[r2SCAN+SOC] NbTi2Te2Se4 in C2/m, monoclinic: density of states within about 0.4 eV of the Fermi level = 0.494 states/eV per atom
[HISS] ZrAu in P4/mmm, tetragonal, Pt atom occupying an Au lattice site (Pt_Au), 1 in 16: density of states within about 0.4 eV of the Fermi level = 0.817 states/eV per atom
[LDA] Pd5SnAs2 in Immm, orthorhombic: density of states within about 0.4 eV of the Fermi level = 0.508 states/eV per atom
[GGA-PBEsol] D022 tantalum trialuminide, bismuth dopant on an aluminum site (site 1 of 2), 1 in 27: density of states within about 0.4 eV of the Fermi level = 0.280 states/eV per atom
[GAM] Ca2CuGa3Al4 in C222, orthorhombic, Ge atom occupying a Ga lattice site (Ge_Ga) (5-fold site), 1 in 9: density of states within about 0.4 eV of the Fermi level = 0.337 states/eV per atom
[mBEEF] rutile IrO2, S atom occupying an O lattice site (S_O), 1 in 16: density of states within about 0.4 eV of the Fermi level = 0.461 states/eV per atom
[HSE] Ti2NbCo3 in C2/c, monoclinic: density of states within about 0.4 eV of the Fermi level = 0.339 states/eV per atom
[optB88-vdW] YZn2Ga2 in I4/mmm, tetragonal, La atom occupying an Y lattice site (La_Y), 20% La (remark: doubtful: differences from other cells or methods may come from unequal k-meshes, smearings or other settings): density of states within about 0.4 eV of the Fermi level = 0.279 states/eV per atom
[HSE] Ti3InS6 in P-3m1, neutral S vacancy (site 2 of 3), 30-atom cell: density of states within about 0.4 eV of the Fermi level = 0.425 states/eV per atom
[r²SCAN] LaCoIn5 in P4/mmm, tetragonal, Y atom occupying a La lattice site (Y_La), 1 in 4: density of states within about 0.4 eV of the Fermi level = 0.429 states/eV per atom
[r²SCAN] LaCo2BP in I4mm, tetragonal, neutral P-on-B antisite (P_B), 25-atom cell: density of states within about 0.4 eV of the Fermi level = 0.622 states/eV per atom
[SG4] BaScO3 in Pm-3m, cubic: density of states within about 0.4 eV of the Fermi level = 0.995 states/eV per atom
[MS1] Y2CuSe in P2_1/m, monoclinic, neutral interstitial Y (Y_i), 32-atom cell: density of states within about 0.4 eV of the Fermi level = 0.598 states/eV per atom
[r²SCAN] Ni in Fm-3m, neutral B interstitial, 27-atom cell: density of states within about 0.4 eV of the Fermi level = 1.191 states/eV per atom, spin polarisation near the Fermi level = -73.74 %, net spin moment of the cell = 17.72 μB, largest spin moment on one atom = 0.753 μB
[r²SCAN] Nb5WSn2 in P-4m2, tetragonal: density of states within about 0.4 eV of the Fermi level = 0.911 states/eV per atom
[HSE] WRu3Si2 in P4/mmm, neutral N interstitial, 24-atom cell (remark: doubtful): density of states within about 0.4 eV of the Fermi level = 0.281 states/eV per atom
[HSEsol] Rh2CuAl in P4/mmm, tetragonal, Ga atom occupying an Al lattice site (Ga_Al), 1 in 8: density of states within about 0.4 eV of the Fermi level = 0.594 states/eV per atom
[SG4] Sc4SbTeS3 in Cm, monoclinic: density of states within about 0.4 eV of the Fermi level = 0.333 states/eV per atom
[r²SCAN] NbTl2F4 in Fmmm, orthorhombic: density of states within about 0.4 eV of the Fermi level = 0.567 states/eV per atom
[optB88-vdW] Hf2As in P31m, trigonal, Pb atom occupying an As lattice site (Pb_As) (site 1 of 2), 1 in 9: density of states within about 0.4 eV of the Fermi level = 0.639 states/eV per atom
[HSE] Cu5P2 in Ibam: density of states within about 0.4 eV of the Fermi level = 0.221 states/eV per atom
[GGA-PBEsol] MgPd3In3 in R-3m, rhombohedral, Pb atom occupying an In lattice site (Pb_In), 1 in 12: density of states within about 0.4 eV of the Fermi level = 0.410 states/eV per atom
[r²SCAN] BaZn6Si2 in P4/mmm, tetragonal, Cd atom occupying a Zn lattice site (Cd_Zn) (12-fold site), 1 in 24: density of states within about 0.4 eV of the Fermi level = 0.251 states/eV per atom
[HSE] Ni6SiSb in P4/mmm, Bi substituting for Si, 1 in 4: density of states within about 0.4 eV of the Fermi level = 0.392 states/eV per atom
[r²SCAN] La2TiIr4Ge3 in P-4m2, tetragonal, neutral Ir-site vacancy (V_Ir) (site 2 of 3), 30-atom cell: density of states within about 0.4 eV of the Fermi level = 0.675 states/eV per atom
[r²SCAN] Sr2Ag2NiO2Se2 in I4/mmm, tetragonal: density of states within about 0.4 eV of the Fermi level = 0.143 states/eV per atom, spin polarisation near the Fermi level = -66.63 %, largest spin moment on one atom = 1.487 μB
[r2SCAN+SOC] cubic TiAl3, Ta atom occupying a Ti lattice site (Ta_Ti), 1 in 8: density of states within about 0.4 eV of the Fermi level = 0.520 states/eV per atom
[HSE12s] Hf5NiSb3 in P6_3/mcm, hexagonal, neutral N interstitial defect (N_i), 36-atom cell: density of states within about 0.4 eV of the Fermi level = 0.454 states/eV per atom
[GGA-PBEsol] Y8BiTe4Se3 in R-3m, rhombohedral, P atom occupying a Se lattice site (P_Se), 1 in 6: density of states within about 0.4 eV of the Fermi level = 0.439 states/eV per atom
[HSE] LaIr2SnGe in Cmme, orthorhombic: density of states within about 0.4 eV of the Fermi level = 0.453 states/eV per atom
[r²SCAN] C14 TiCr2 in P63/mmc, Si substituting for Cr (6-fold site), 1 in 24: density of states within about 0.4 eV of the Fermi level = 0.735 states/eV per atom
[r²SCAN] VPt6Pd in P4/mmm, tetragonal, neutral vanadium-site vacancy (v_V), 32-atom cell: density of states within about 0.4 eV of the Fermi level = 1.030 states/eV per atom